{"formula": "a bilayer of ZrSSe (S-Zr-Se from the bottom) in AbC BaC stacking", "case": "sites lettered from the bottom, anions in capitals", "xc": "r2SCAN+rVV10", "spacing of the atomic planes bounding the van der Waals gap [Å]": 3.118, "rigid-layer shear mode frequency [cm-1]": 14.9, "rigid-layer breathing mode frequency [cm-1]": 34.4}
{"formula": "cubic BN (F-43m) with Ge/(Ge+B) = 6.25% (5.3×10²¹ cm⁻³)", "case": "periodic dopants in charge state q = 0, undoped lattice parameters from r2SCAN, w/o SOC", "xc": "LAK on r2SCAN geometries", "remark": "not checked against measurements", "Fermi level referenced to the CBM in the charged, jellium-compensated undoped cell with as many conduction electrons [eV]": 1.112}
{"formula": "trigonal Al3Cu2", "sg": "P-3m1", "case": "isolated 1.43 nm thick (11-20) slab, at 300 K, for charge transport in the [0001] direction in a slab of 7 atomic planes", "xc": "PBEsol on rescaled r2SCAN geometries", "remark": "not checked against measurements", "Sharvin conductance per unit width [G₀/nm]": 9.03, "Sharvin conductance per unit area [×10¹⁵ S/m²]": 0.488, "ballistic conductance per area normalized to the bulk value": 0.852, "conductivity normalised by its bulk value at the same constant τ": 0.718}
{"formula": "gas-phase dissociative ionization e⁻ + P(OH)(OiPr)2 → P(OH)(OiPr)⁺ + OiPr + 2 e⁻", "xc": "ωB97M-V//ωB97X-D3(BJ)", "remark": "not checked against measurements", "thermochemical reaction threshold ΔE(0 K) [eV]": 10.44}
{"formula": "Ge(110), with one H on each top Ge atom", "case": "etch step (*Ge)(*GeH)2Ge(NH2) + H2O(g) → (*Ge)(*GeH)Ge(NH2)(OH) + *GeH2 (H2O breaking the Ge-Ge chain bond), 1.36 nm² cell", "xc": "transition-state theory on RPBE//r2SCAN+rVV10", "remark": "r2SCAN+rVV10 missed its lab check on barriers", "log10(r/s⁻¹) for barrier crossing per vacant site from the gas at 1 Torr and 25 °C": -39.4, "log10(r/s⁻¹) for barrier crossing per vacant site from the gas at 1 Torr and 250 °C": -21.8, "log10(r/s⁻¹) for barrier crossing per vacant site from the gas at 1 Torr and 600 °C": -12.4}
{"formula": "AlN", "case": "gallium replacing aluminum adjacent to a nitrogen interstitial, charge +1, Cs symmetry, local vibrational mode: the only one, mainly a stretch of N-N", "xc": "DFT-r2SCAN", "fraction of the mode's kinetic energy localized on the defect's N atom": 0.51, "fractional contribution to the kinetic energy of the mode from one nitrogen atom located 1.27 Å from the defect nitrogen": 0.49, "angle between the c axis and the displacement of the defect N atom [deg]": 50}
{"formula": "Si2Cl6 adsorbed on Si-terminated C54-TiSi2(111) precovered with 1.7 C6H6 per nm²", "case": "1.82 nm² cell", "xc": "optB88-vdW//rev-vdW-DF2", "remark": "the same calculation in rev-vdW-DF2 missed its lab check on clean surfaces; the clean surface's cell may differ in width", "ΔE_ads relative to the clean surface (positive = weaker adsorption) [eV]": -0.35}
{"formula": "cubic Rh", "sg": "Fm-3m", "case": "Ti_Rh-N_i pair, 108-site supercell, pair separation 2.03 Å, 4 common host neighbors, N coordinated by 5 Rh", "xc": "DFT-r2SCAN", "remark": "not checked against measurements; the interaction reaches far, so further shells and periodic images may matter", "binding energy E_b (positive values indicate an attractive interaction) [eV]": 0.376}
{"formula": "otherwise bare GaSb(110) slab with adsorbed acetic acid", "case": "coverage 0.63 × 10¹⁴ cm⁻², molecular state", "xc": "r2SCAN+rVV10", "net charge of the adsorbed species by Bader partitioning [e]": -0.04, "vacuum-level change caused by the adsorbate [eV]": -0.47}
{"formula": "gas-phase oxidative addition Ir(EtCp)(CO) + NH3 → IrH(EtCp)(NH2)(CO)", "xc": "ωB97M-V//ωB97X-D3(BJ)", "remark": "this method missed its lab check on transition metals' reaction enthalpies; strong spin-orbit coupling is left out", "heat of reaction ΔH at 298 K [kJ/mol]": -141.6, "ΔG_r at 1 bar and 100 °C [kJ/mol]": -76.7, "ΔG_r at 1 bar and 200 °C [kJ/mol]": -59.4, "ΔG_r at 1 bar and 300 °C [kJ/mol]": -42.3, "ΔG_r at 1 bar and 400 °C [kJ/mol]": -25.4}
{"formula": "near-interface V_O–H complex for HfO2/SiO2 on Si(001) in model 2", "case": "1.0 Å from the upper (001) face of Si, interface 1, into amorphous SiO2", "xc": "DFT-HSE06", "remark": "one site in one model", "integrated spin density in charge state 0 [μ_B]": 1, "H–Si bond length, the shortest bond of the H atom, in charge state 0 [Å]": 1.465, "IAO partial charge on H (charge state 0) [e]": -0.20, "peak single-atom spin from Hirshfeld population analysis, on Si, in the 0 charge state [μ_B]": 0.51}
{"formula": "N_Si near the SiO2/Si(001) interface", "case": "1.5 Å into the Si from interface 2, at a site bonded to 2 O + 2 Si, Fermi level at the VBM of Si, against N2 molecules and Si", "xc": "HISS", "remark": "one site in one model; a nearby site is lower; a lower state of another sort isn't counted; not checked against measurements", "formation energy, charge state -3 [eV]": 9.37}
{"formula": "a-InGaZnO (In:Ga:Zn = 3:2:1)", "case": "O atom (bonded to 1 In, 2 Ga and 1 Zn at 1.99 to 2.09 Å), sample 8, generated by quenching, no defect introduced", "xc": "HSE06 on r2SCAN geometries", "remark": "such values missed their lab check; a learned potential made the glass", "C_Q(¹⁷O) [MHz]": -2.36}
{"formula": "(2×2) phase of fcc-site O on Ir(111) at 1/4 ML coverage", "case": "Cl atom (in Cl2Ga; bonded to Ga) of reacted GaCl3 (split into Cl2Ga (on Ir) and Cl (on Ir)), surface coverage 0.98 nm⁻²", "xc": "r2SCAN on r2SCAN+rVV10 geometries", "remark": "other products may be lower", "Bader atomic charge q(Cl) in the electronic ground state [e]": -0.51, "Cl Bader charge (core-hole state, incl. hole charge) [e]": 0.09, "gain in QTAIM electron population of the adsorbate due to the core hole (exaggerates the charge transfer)": 0.71}
{"formula": "a-InGaZnO (In:Ga:Zn = 1:2:1)", "case": "O atom (bonded to 3 Ga at 1.85 to 1.92 Å), sample 7, generated by quenching, no defect introduced", "xc": "HSE06 on r2SCAN geometries", "remark": "such values missed their lab check; a learned potential made the glass", "C_Q(¹⁷O) [MHz]": 4.95}
{"formula": "β-Si3N4", "case": "magnesium replacing silicon adjacent to a silicon-on-nitrogen antisite, charge 0, spin 1/2, on the N site with 3 Si at a mean 1.73 Å, about Cs symmetry, nucleus: N with 3 Si at 1.72 to 1.74 Å, 3.68 Å from the atom with the most spin, mean of 2 alike", "xc": "DFT-HSE06", "¹⁴N Fermi contact hyperfine constant [MHz]": 9.17, "nitrogen-14 anisotropic hyperfine parameter (A∥ − a)/2 [MHz]": 1.09, "¹⁴N nuclear quadrupole coupling constant [MHz]": -2.20, "η_EFG": 0.14, "net spin within the atom's Voronoi cell [electrons]": 0.020, "local s-channel spin population (PAW-sphere projection) [electrons]": 0.003}
{"formula": "monoclinic ZnGaInO4", "sg": "P2/m", "case": "lithium replacing zinc adjacent to nitrogen replacing oxygen, cations ordered, O site, first shell of 2 Ga + 2 Zn with mean distance 2.03 Å, m_tot = 0 μB at q = 0 and 1 μB at q = -1, metastable (not lowest-energy) state at q = 0", "xc": "DD-r2SCAN", "remark": "one charge is never the lowest (negative U); a lower electronic state was found; such values missed their lab check", "E_rel (q = 0, from the q = -1 geometry) [eV]": 0.73, "Huang–Rhys factor S for relaxation in charge state 0 from the geometry of charge state -1": 18, "effective mode energy in charge state 0, one-dimensional 0/-1 configuration coordinate [meV]": 32, "E_rel (q = -1, from the q = 0 geometry) [eV]": 0.87, "Huang–Rhys factor S for relaxation in charge state -1 from the geometry of charge state 0": 20, "effective mode energy in charge state -1, one-dimensional 0/-1 configuration coordinate [meV]": 36}
{"formula": "Ta2O5 with an amorphous structure", "case": "reaction Ta-O + H2S → Ta-SH + H-O of one molecule with one Ta-O bond, activated complex at one 2.01 Å bond selected for a low-lying TS, attacked Ta centre with 5 O ligands, departing O linked to 3 Ta at 100° and 141° to that bond", "xc": "r2SCAN+rVV10", "remark": "a learned potential made the glass; the attacked bond doesn't fully break; the product is barely a minimum", "Bader charge on the attacked Ta atom [e]": 2.85, "Bader charge on the leaving O atom [e]": -1.30, "Bader charge of the sulfur from the molecule [e]": -0.36, "q_Bader(transferred H) [e]": 0.50}
{"formula": "amorphous In-Ga oxide (In:Ga = 1:5)", "case": "O atom (neighbours Ga at 1.88 Å (which has 4 O), Ga at 2.08 Å (6 O), In at 2.25 Å (6 O), In at 2.40 Å (6 O)), defect-free, quenched sample 2, 1 eV broadening, energy scale calibrated to ZnO's measured peak", "xc": "r2SCAN with half a core hole", "remark": "such values missed their lab check; a learned potential made the glass", "O K-edge absorption onset at a cross section of 0.25 Mb [eV]": 532.22, "O K-edge XAS intensity-weighted average energy (IWAE, 528–548 eV) [eV]": 538.66, "oxygen K-edge absorption peak energy (1st of 3 peaks) [eV]": 534.3, "O K-edge XAS peak position (peak 2 of 3) [eV]": 538.0, "energy of the 3rd of 3 peaks in the O K-edge XAS spectrum [eV]": 540.9}
{"formula": "substitutional F on the O site in amorphous Ga-Zn-O (Ga:Zn = 1:1)", "case": "3-fold O site, pre-defect distances 1.83/1.84 Å to Ga and 1.98 Å to Zn", "xc": "HISS", "remark": "a learned potential made the glass; not checked against measurements; one site in one model; includes a lasting rearrangement of the glass", "Fermi level, counted upwards from the conduction band minimum, at which the ion takes two electrons and parts into a neutral O vacancy and a distant ion (charge +1) [eV]": -0.40}
{"formula": "amorphous ternary oxide containing indium and gallium in a mole ratio of 1 to 2", "case": "In atom (neighbours O at 2.02, 2.10, 2.10 and 2.55 Å; H at 1.84 Å; nearest metal Ga at 2.99 Å; 1.84 Å from the defect) at an O vacancy holding one H (charge 0; as H on metal; the missing O was bonded to 2 In and 2 Ga; nearest metals Ga at 1.8 Å, In at 2.0 Å, In at 2.3 Å, Ga at 2.5 Å and Ga at 3.7 Å)", "xc": "LAK on r2SCAN geometries", "remark": "not checked against measurements; a learned potential made the glass; it may ionize in a larger cell; the isotropic part lacks core polarization; this form is never the stable one in HSE06", "¹¹⁵In isotropic hyperfine coupling constant [MHz]": 225, "smallest-magnitude principal value of the ¹¹⁵In hyperfine tensor [MHz]": 203, "¹¹⁵In A-tensor principal value (middle by absolute value) [MHz]": 207, "principal hyperfine parameter A_ii of ¹¹⁵In (largest in magnitude) [MHz]": 266}
{"formula": "α-Al2O3", "case": "germanium replacing aluminum adjacent to lanthanum replacing aluminum, charge 0, spin 1/2, about C1 symmetry, nucleus: O with 3 Al at 1.82 to 1.97 Å and 1 Ge at 1.96 Å, 1.96 Å from the atom with the most spin", "xc": "r2SCAN on HSE06 geometries", "remark": "this charge is never the stable one; in a test radical the isotropic part was over 25% off the all-electron value", "isotropic hyperfine interaction with the oxygen-17 nucleus [MHz]": -117, "¹⁷O dipolar hyperfine coupling T (A∥ = a_iso + 2T) [MHz]": -19.1}
{"formula": "N-decorated O vacancy near the interface of amorphous HfO2 on amorphous In3GaZn2O8", "case": "a-HfO2 side of interface 1, d = 0.1 Å", "xc": "DFT-HSE06", "remark": "one site in one model; a lower state of another sort isn't counted; a lower structure may be missing; includes a wider rearrangement of the stack; not checked against measurements", "energy released on binding a free N atom, with the Fermi level at the valence-band maximum of amorphous In3GaZn2O8 [eV]": 6.50, "detachment energy of nitrogen as a free atom when the Fermi level lies at midgap of amorphous In3GaZn2O8 [eV]": 3.11}
{"formula": "tetragonal Al2Cu", "sg": "I4/mcm", "case": "Ir randomly substituted for Cu, mean over directions with stationary atoms, defect-to-lattice-site ratio 2.9:100, or 9% of the copper positions", "xc": "r2SCAN + Kubo-Greenwood on PBEsol geometries", "residual electrical resistivity [μΩ cm]": 12.3, "concentration-normalised residual resistivity of the defects [μΩ cm per % of sites]": 4.3}